According to r²SCAN, LaTeO [No. 64] has a cell volume per atom of 23.7 Å^3/atom.

According to PBEsol, CsCuS [No. 63] has a formation energy per atom of -0.77 eV per atom.

According to HSE06, YCo₂B₂C [No. 139] (remark: doubtful: the average over energy may be far from the value at the Fermi level itself, and can even change the other way) has an electronic density of states near the Fermi level (within about 0.4 eV) of 0.378 states/eV per atom.

According to HSE06, a (10-10)-oriented film of VAl₅ (~13 Å thick ({11-20} of the parent hexagonal lattice), outermost Al replaced by In) has a computed band gap of 0.00 eV.

According to r²SCAN, As_Si (site 4 of 5) in Si₅C₇ [No. 25] (on 1 of 20 sublattice sites) has an electronic density of states near the Fermi level (within about 0.4 eV) of 0.114 states/eV per atom.

At the PBEsol level, the (100) surface of BaLaS2F [P4/nmm] (6.3 Å film) shows a VBM depth below vacuum of 4.18 eV.

At the HSE12 level, a (001)-oriented film of zinc tungstate (film thickness ca. 8 Å, Miller indices {101} in the underlying tetragonal lattice, S substitution at the outermost O positions) shows an electron affinity χ of 5.25 eV.

According to r²SCAN, the (010) face of PtSeTe [No. 11] (9.8 Å slab) has an E_vac − EF of 5.03 eV.

According to HSEsol, neutral V_Zr in a sheet of zirconium tetrafluoride (calculated in a cell of 40 atoms) has a VBM depth below vacuum of 10.39 eV.

According to r²SCAN+rVV10, Mn2GeO4 [Pbam] (remark: not the ground state) has a cell volume per atom of 10.2 Å^3/atom.

According to r²SCAN, the (100) face of Zr₂TiGeO₈ [No. 44] (9.9 Å slab) has an electron affinity χ of 5.03 eV.

At the r²SCAN level, Mg₃Cd₄Se₂Te₅ [No. 1] shows an a-axis lattice constant of 4.522 Å, a b-axis length of 7.809 Å and a c of 13.46 Å.

According to HISS+SOC, the (100) face of Ga₃P₂As [No. 12] (11.8 Å slab) (remark: doubtful: it includes the strain energy of another functional's geometry) has an E_surf of 0.85 J/m².

According to HSE06+D3(BJ), TaW₂ReSe₈ [No. 25] has a spin polarisation in the vicinity of the Fermi level of 18.63 % and a largest local magnetic moment (spin contribution) of 0.431 Bohr magnetons.

According to PBEsol, the (010) face of Li₃AlGa₂O₆ [No. 8] (9.2 Å slab) has an E_surf of 0.80 J/m².

According to r²SCAN+SOC, the (010) face of Sc₅SbSe₄ [No. 71] (9.7 Å slab) (remark: doubtful: it includes the strain energy of another functional's geometry) has an E_surf of 0.93 J/m².

At the r²SCAN level, Li_Cu in CoCuAl₂ [No. 225] (on 1 of 8 sublattice sites) shows a substitution energy E_sub of 0.12 eV.

At the rev-vdW-DF2 level, a neutral Ca vacancy in CaSeO4 [I41/a] (24-atom cell, from the pure elements) (remark: doubtful: it includes the strain energy of another functional's geometry) shows an energy of formation of 11.42 eV.

At the r²SCAN level, the (100) face of Pb₄Se₃Te [No. 44] (9.3 Å slab) shows a VBM depth below vacuum of 4.52 eV.

According to HSE06, the (010) face of CdHg₃ZnSe₅ [No. 44] (8.5 Å slab) has an electron affinity χ of 4.34 eV.

According to HISS, the (11-20) face of Hf₆NO [No. 148] (11.0 Å slab) has an electronic density of states near the Fermi level (within about 0.2 eV) of 0.492 states/eV per atom.

According to HSE06, the (100) face of Y₄ScAs₅ [No. 87] (9.0 Å slab) has an electron affinity χ of 3.91 eV.

According to vdW-DF-C09, Cd substituting for In (site 1 of 2) in In2Ga2SeTe3 [P3m1] (1 in 8) has a computed largest energy gap near the Fermi level of 0.313 eV and a computed electronic gap between occupied and empty levels of 0.000 eV.

According to r²SCAN, neutral V_Pt (6-fold site) in SrPt₅ [No. 191] (36-atom cell, Sr-rich growth conditions) has an energy of formation of 0.30 eV.

At the r²SCAN level, Cu substituting for Si in La2Ni2GeSi [P4mm] (1 in 4) shows an a-axis lattice constant of 4.221 Å, a c of 6.937 Å, an average of the 4 shortest interatomic distances from the doping site of 2.568 Å and a per-atom volume change ΔV/V0 of 0.267 %.

According to PBEsol+SOC, rock-salt ZrN [Fm-3m] has an electronic density of states near the Fermi level (within about 0.4 eV) of 0.331 states/eV per atom.

At the GFN1-xTB (tight binding) level, neutral N_P (site 2 of 2) in B₆N₃P₂As [No. 156] (calculated in a cell of 48 atoms) shows an electronic density of states near the Fermi level (within about 0.4 eV) of 0.025 states/eV per atom.

At the HSE06 level, neutral V_Be in beryllium hydride [No. 122] (48-atom cell, Be-rich growth conditions) (remark: doubtful: it includes the strain energy of another functional's geometry) shows an energy of formation of 2.56 eV.

According to v2-sregTM, RuPt₅ [No. 123] has a computed band gap of 0.00 eV.

According to HLE16, WMo₃S₃Se₅ [No. 8] has a computed largest energy gap near the Fermi level of 1.133 eV and a computed electronic gap between occupied and empty levels of 1.133 eV.

At the r²SCAN level, neutral Oᵢ in Ca₈Y [No. 139] (calculated in a cell of 27 atoms) shows an electronic density of states near the Fermi level (within about 0.4 eV) of 1.107 states/eV per atom.

At the optB88-vdW level, NbPtS₂Se₂ [No. 6] (remark: doubtful: it includes the strain energy of another functional's geometry) shows a formation energy per atom of -0.67 eV per atom.